Simulation summary

## Zr2Ni3Si4 (space group Cmce), r2SCAN structure, axes a < c < b
r2SCAN + spin-orbit coupling + Boltzmann transport with a constant mean free path results
remark: the same calculation in r2SCAN missed its lab check; a component's sign depends on the scattering that is assumed; so anisotropic that a polycrystal's value can lie far from the mean
weak-field ordinary Hall coefficient at 295 K with the magnetic field along the a axis: 7.86 ×10⁻¹⁰ m³/C
ordinary RH at 295 K (H ∥ b, low-field limit, negative if electron-like): 2.46 ×10⁻¹⁰ m³/C
295 K low-field ordinary Hall coefficient (B along c, electrons negative, holes positive): -0.769 ×10⁻¹⁰ m³/C
directional mean of the ordinary Hall coefficient for ωcτ ≪ 1 at 295 K (RH < 0 for electrons): 3.18 ×10⁻¹⁰ m³/C

## Pd5HgSe (space group P4/mmm), r2SCAN-relaxed structure
r2SCAN + Boltzmann transport with a constant relaxation time results
remark: this method missed its lab check on Hall coefficients for a constant mean free path; a component's sign depends on the scattering that is assumed
weak-field ordinary Hall coefficient at 295 K with the magnetic field along the a axis: 4.57 ×10⁻¹⁰ m³/C
295 K low-field ordinary Hall coefficient (B along c, electrons negative, holes positive): 0.739 ×10⁻¹⁰ m³/C
directional mean of the ordinary Hall coefficient for ωcτ ≪ 1 at 295 K (RH < 0 for electrons): 3.29 ×10⁻¹⁰ m³/C

## ZrPtAl (space group P-62m), r2SCAN-relaxed structure
LAK + Boltzmann transport with a constant relaxation time results
remark: the same calculation in r2SCAN missed its lab check on Hall coefficients for a constant mean free path; so anisotropic that a polycrystal's value can lie far from the mean
weak-field ordinary Hall coefficient at 295 K with the magnetic field along the a axis: 5.86 ×10⁻¹⁰ m³/C
295 K low-field ordinary Hall coefficient (B along c, electrons negative, holes positive): 14.9 ×10⁻¹⁰ m³/C
directional mean of the ordinary Hall coefficient for ωcτ ≪ 1 at 295 K (RH < 0 for electrons): 8.87 ×10⁻¹⁰ m³/C

## Nb4CoSi (space group P4/mcc), r2SCAN-relaxed structure
r2SCAN + Boltzmann transport with a constant mean free path results
remark: this method missed its lab check; a component's sign depends on the scattering that is assumed; the bands' parts of the mean Hall coefficient nearly cancel, so unequal scattering could change even its sign
weak-field ordinary Hall coefficient at 295 K with the magnetic field along the a axis: 2.71 ×10⁻¹⁰ m³/C
295 K low-field ordinary Hall coefficient (B along c, electrons negative, holes positive): -0.322 ×10⁻¹⁰ m³/C
directional mean of the ordinary Hall coefficient for ωcτ ≪ 1 at 295 K (RH < 0 for electrons): 1.70 ×10⁻¹⁰ m³/C

## Ti2Ag (space group I4/mmm), r2SCAN-relaxed structure
HSE06 + Boltzmann transport with a constant mean free path results
remark: the same calculation in r2SCAN missed its lab check
weak-field ordinary Hall coefficient at 295 K with the magnetic field along the a axis: 1.06 ×10⁻¹⁰ m³/C
295 K low-field ordinary Hall coefficient (B along c, electrons negative, holes positive): 2.23 ×10⁻¹⁰ m³/C
directional mean of the ordinary Hall coefficient for ωcτ ≪ 1 at 295 K (RH < 0 for electrons): 1.45 ×10⁻¹⁰ m³/C

## tetragonal PdBi2, r2SCAN-relaxed structure
PBEsol + Boltzmann transport with a constant mean free path results
remark: the same calculation in r2SCAN missed its lab check; without dispersion, so weakly bound layers or chains may lie too far apart; the lattice has imaginary phonons at 295 K in one or more functionals
weak-field ordinary Hall coefficient at 295 K with the magnetic field along the a axis: -2.05 ×10⁻¹⁰ m³/C
295 K low-field ordinary Hall coefficient (B along c, electrons negative, holes positive): -3.09 ×10⁻¹⁰ m³/C
directional mean of the ordinary Hall coefficient for ωcτ ≪ 1 at 295 K (RH < 0 for electrons): -2.40 ×10⁻¹⁰ m³/C

## gamma-ZrNiH3, structure optimized with r2SCAN, axes chosen so that b > c > a
HSE06 + Boltzmann transport with a constant mean free path results
remark: the same calculation in r2SCAN missed its lab check; a component's sign depends on the scattering that is assumed
weak-field ordinary Hall coefficient at 295 K with the magnetic field along the a axis: -0.052 ×10⁻¹⁰ m³/C
ordinary RH at 295 K (H ∥ b, low-field limit, negative if electron-like): 0.277 ×10⁻¹⁰ m³/C
295 K low-field ordinary Hall coefficient (B along c, electrons negative, holes positive): 0.416 ×10⁻¹⁰ m³/C
directional mean of the ordinary Hall coefficient for ωcτ ≪ 1 at 295 K (RH < 0 for electrons): 0.214 ×10⁻¹⁰ m³/C

## Hf2In5 (space group P4/mbm), r2SCAN-relaxed structure
HSE06 + Boltzmann transport with a constant mean free path results
remark: the same calculation in r2SCAN missed its lab check; so anisotropic that a polycrystal's value can lie far from the mean
weak-field ordinary Hall coefficient at 295 K with the magnetic field along the a axis: 9.59 ×10⁻¹⁰ m³/C
295 K low-field ordinary Hall coefficient (B along c, electrons negative, holes positive): 1.87 ×10⁻¹⁰ m³/C
directional mean of the ordinary Hall coefficient for ωcτ ≪ 1 at 295 K (RH < 0 for electrons): 7.02 ×10⁻¹⁰ m³/C